{"formula": "COH on Al-terminated Ni2Al3(10-11)", "xc": "rev-vdW-DF2", "minimum bond length from adsorbed-species carbon to surface aluminum [angstrom]": 2.06, "C-O bond length of the adsorbed species [angstrom]": 1.46, "O-H bond length of the adsorbed species [angstrom]": 0.97}
{"formula": "ZnEt2 adsorbed on fluorinated α-Al2O3(0001), with 5.1 terminal F and 5.1 bridging F per nm²", "case": "undissociated, 0.73 molecules/nm²", "xc": "r²SCAN+rVV10", "remark": "at best metastable, as a reacted form is lower in r2SCAN+rVV10; a bond of the surface opens", "min. d(C–Al), adsorbate C to surface Al [angstrom]": 2.04, "largest change in d(Zn–C) from the free to the adsorbed molecule [angstrom]": 0.223, "largest change in C-C bond length on adsorption [angstrom]": 0.012, "largest change in d(C–H) from the free to the adsorbed molecule [angstrom]": 0.010}